A neutral Cr antisite on the Ta site (CrTa) (site 2 of 3) in tantalum niobium chromium carbide Ta3Nb2CrC6 (space group P3m1) (48-atom cell, from the pure elements) was studied in DFT-HSE06 (remark: doubtful: it includes the strain energy of another functional's geometry), where its E_f equals 2.06 eV.
A neutral La vacancy defect (VLa) (next to 3 Pd and 4 Pt) in intermetallic La4PtPd3 (space group Pmm2) (32-atom cell, from the pure elements) was studied in SOGGA11 (remark: doubtful: it includes the strain energy of another functional's geometry), where its E_f equals 3.04 eV.
A neutral S vacancy in a sheet of NiTeS (36-atom cell, from the pure elements) was studied in r2SCAN+rVV10, where its E_f equals 0.47 eV.
Within DFT-r2SCAN, a neutral Co vacancy defect (VCo) (next to 6 Co, 2 Ru and 4 Ta) in intermetallic Ta2Ru3Co3 (space group P4mm) (32-atom cell, from the pure elements) is found to have an E_f of 2.02 eV.
A neutral In vacancy (6-fold site) in AuAg4In7 (space group Amm2) (24-atom cell, from the pure elements) was studied in PET-MAD-S 1.6 (machine-learned potential), where its E_f equals 0.73 eV.
A neutral Ge-on-Si antisite (site 4 of 5) in GeSi11 (space group P31m) (36-atom cell, Si-rich) was studied in SevenNet-l3i5 (machine-learned potential), where its E_f equals -0.31 eV.
Within DFT-HSE06, a neutral Sc vacancy defect (VSc) (13-fold site) in ordered Sc4.5Al1.5N (space group P-3m1) (28-atom cell, from the pure elements) (remark: doubtful: it includes the strain energy of another functional's geometry) is found to have an E_f of 1.83 eV.
A neutral S vacancy defect (VS) (site 6 of 6) in cadmium mercury zinc sulfide CdHg3Zn2S6 (space group P3m1) (36-atom cell, from the pure elements) was studied in r2SCAN+SOC (remark: doubtful: it includes the strain energy of another functional's geometry), where its E_f equals 2.29 eV.
Within DFT (LDA), a neutral Ir vacancy defect (VIr) in intermetallic Fe7Ir (space group I4/mmm) (32-atom cell, Ir-rich) (remark: doubtful: it includes the strain energy of another functional's geometry) is found to have an E_f of 3.23 eV.
A neutral Al antisite on the Ti site (AlTi) (next to 2 Al, 4 Au and 6 Ti) in intermetallic Ti5Au2Al (space group I4/mmm) (32-atom cell, from the pure elements) was studied in MACE-MPA-0 (machine-learned potential), where its E_f equals -0.06 eV.
A neutral Cd vacancy defect (VCd) (next to 2 Se and 2 Te) in Cd3PbSe3Te (space group Pmm2) (32-atom cell, from the pure elements) was studied in DFT-PBEsol, where its E_f equals 2.08 eV.
Within DFT (LDA), a neutral Cu vacancy defect (VCu) in intermetallic MgTiCu4 (space group F-43m) (24-atom cell, from the pure elements) (remark: doubtful: it includes the strain energy of another functional's geometry) is found to have an E_f of 1.53 eV.
The neutral C interstitial (C_i) in magnesium rhodium silicide Mg2Rh2Si (space group P4/mbm) (40-atom cell, from the pure elements) was studied in DFT-HSE06 (remark: doubtful: it includes the strain energy of another functional's geometry), where its E_f equals 1.78 eV.
Within r2SCAN+rVV10, a neutral Si antisite on the Ge site (SiGe) in ordered Si0.5Ge0.5 (space group Pmmn) (32-atom cell, Ge-rich) (remark: doubtful: it includes the strain energy of another functional's geometry) is found to have an E_f of -0.05 eV.
Within DFT-HSE06, a neutral Se vacancy (site 3 of 3) in Mo2SSe3 (space group Pmm2) (48-atom cell, from the pure elements) (remark: doubtful: it includes the strain energy of another functional's geometry) is found to have an E_f of 2.84 eV.
Within DFT-HSE06, a neutral Si antisite on the Ge site (Si_Ge) in W2VGeSi5 (space group I4mm) (36-atom cell, from the pure elements) (remark: doubtful: it includes the strain energy of another functional's geometry) is found to have an E_f of -0.53 eV.
Within DFT-HSE06, a neutral W vacancy defect (Va_W) in intermetallic VW (space group Pm-3m) (32-atom cell, W-rich) (remark: doubtful: it includes the strain energy of another functional's geometry) is found to have an E_f of 4.01 eV.
Within r2SCAN+SOC, a neutral Nb vacancy in Nb3W (space group R-3m) (32-atom cell, Nb-rich) (remark: doubtful: it includes the strain energy of another functional's geometry) is found to have an E_f of 3.08 eV.
Within DFT-PBEsol, the neutral Cu interstitial (Cu_i) in ordered Si0.5Ge0.25Sn0.25 (space group P1) (32-atom cell, from the pure elements) is found to have an E_f of 0.95 eV.
A neutral Sn vacancy in Ti3SnN (space group Cmcm) (30-atom cell, from the pure elements) was studied in WC (remark: doubtful: it includes the strain energy of another functional's geometry), where its E_f equals 3.12 eV.
A neutral In vacancy (next to 3 Ag, 6 In, 1 Ni and 1 Pd) in PdNi2Ag3In9 (space group P3m1) (45-atom cell, from the pure elements) was studied in MACE-MPA-0 (machine-learned potential), where its E_f equals 0.94 eV.
A neutral Bi antisite on the Pd site (BiPd) in intermetallic SrPd4Bi2 (space group I4/mcm) (28-atom cell, from the pure elements) was studied in PET-OMAD-S (machine-learned potential), where its E_f equals 1.07 eV.
Within PET-OMat-S (machine-learned potential), a neutral Pt-on-W antisite (next to 4 Pt, 4 Ru and 4 W) in W3Ru3Pt2 (space group Pmmm) (32-atom cell, from the pure elements) is found to have an E_f of -0.09 eV.
A neutral Sn antisite on the Ge site (SnGe) (next to 2 Si and 2 Sn) in ordered Sn0.4Ge0.2Si0.4 (space group P1) (30-atom cell, from the pure elements) was studied in PET-MAD-S 1.6 (machine-learned potential), where its E_f equals 0.11 eV.
A neutral Ni antisite on the Ta site (NiTa) in tantalum nickel germanide TaNiGe (space group P-62m) (27-atom cell, from the pure elements) was studied in MACE-MPA-0 (machine-learned potential), where its E_f equals 0.35 eV.
Within r2SCAN+SOC, a neutral Y vacancy defect (VY) in intermetallic YRh4Ga2Al (space group R-3m) (32-atom cell, from the pure elements) is found to have an E_f of 3.05 eV.
Within DFT-PBEsol, a neutral Ti vacancy defect (VTi) in calcium magnesium titanium oxide CaMg2Ti2O7 (space group Imm2) (24-atom cell, from the pure elements) is found to have an E_f of 14.75 eV.
Within DFT (LDA), a neutral Te vacancy defect (VTe) (site 1 of 2) in Pb3SSeTe (space group P3m1) (36-atom cell, from the pure elements) (remark: doubtful: it includes the strain energy of another functional's geometry) is found to have an E_f of 2.27 eV.
Within DFT-r2SCAN, a neutral Lu vacancy defect (VLu) in intermetallic LuPtAl (space group Pnma) (24-atom cell, from the pure elements) is found to have an E_f of 3.31 eV.
A neutral Ta antisite on the Al site (TaAl) in tantalum aluminum boride Ta3AlB8 (space group P6/mmm) (48-atom cell, from the pure elements) was studied in r2SCAN+D3(BJ)-ATM, where its E_f equals -1.56 eV.
A neutral Pt vacancy defect (VPt) (12-fold site) in scandium platinum phosphide ScPt5P (space group P4/mmm) (28-atom cell, from the pure elements) was studied in BEEF-vdW, where its E_f equals 1.70 eV.
A neutral Mn antisite on the Ni site (MnNi) in double perovskite NiMnBi2O6 (space group P2_1/c) (40-atom cell, from the pure elements) was studied in DFT-PBEsol, where its E_f equals -1.67 eV.